Calculated properties

Cd4ZnSTe4 (space group R3m), (11-20) surface plane, thickness t = 6.6 Å by PBEsol -> theoretical smallest direct gap 1.532 eV
Ba2Ag3HgGa6 (space group P-6m2) by r2SCAN-L (remark: doubtful: it includes the strain energy of another functional's geometry) -> energy of mixing from BaAg2Ga3 and BaHg2Ga3 in the P6/mmm structure -1.426 meV/atom
IrAsTe (space group Pca21), (010) surface plane, thickness t = 12.3 Å by HISS+SOC -> theoretical band gap 1.39 eV
In2AlGaSSe3 (space group Pm) by PET-MAD-S 1.6+D3(BJ) (machine-learned potential) -> energy of formation -0.75 eV per atom
LaPuBr6 (space group P-3) by PBEsol -> net moment 0.62 μB per atom
Cd3Mg2S4Se (space group Imm2) by WC (remark: doubtful: it includes the strain energy of another functional's geometry) -> energy of formation -0.89 eV per atom
Pd5CuGa6 (space group C2/m) by r2SCAN -> lattice constant a 4.333 Å, lattice constant b 13.07 Å, lattice constant c 6.097 Å
Mn3Ru2CoAs3 (space group Amm2) by PBEsol -> bulk modulus 184 GPa
NaAlSe2 (space group I-42d) by HSE06 -> lattice constant a 6.572 Å, lattice constant c 9.797 Å
Li8IrO6 (space group R-3), phosphorus atom occupying an oxygen lattice site, doped with 16.7% phosphorus by r2SCAN -> density of states within about 0.4 eV of the Fermi level 0.081 states/eV per atom, spin polarisation near the Fermi level -6.39 %, net spin moment of the cell 2 μB, largest spin moment on one atom 0.529 μB
chalcopyrite cadmium tin diphosphide (space group I-42d), tellurium atom occupying a tin lattice site, on 1 of 8 sublattice sites by r2SCAN -> lattice constant a 5.953 Å, lattice constant c 11.69 Å, mean distance from the doped site to its 4 nearest neighbours 2.690 Å, change in volume per atom 1.468 %
CuC4NH3I (space group P-1), silver atom occupying a copper lattice site, on 1 of 4 sublattice sites by r2SCAN+D3(BJ) -> substitution energy 0.10 eV
Hf3Zr3PdSb2 (space group P31m), neutral palladium on the zirconium site, relative to the pure elements, supercell of 27 atoms by r2SCAN -> defect formation energy 1.50 eV
Ca2Mg5As3N2 (space group I4/mmm), neutral Mg vacancy (site 2 of 2), 24-atom cell by r2SCAN -> mean outward shift of the defect site's first shell of neighbours 0.085 Å, largest shift of a host atom 0.289 Å
L12 titanium trialuminide by r2SCAN -> density of states within about 0.4 eV of the Fermi level 0.502 states/eV per atom
Pt2NiIn4 (space group R-3m), (10-11) surface, 3.6 Å film by PBEsol -> density of states within about 0.2 eV of the Fermi level 0.438 states/eV per atom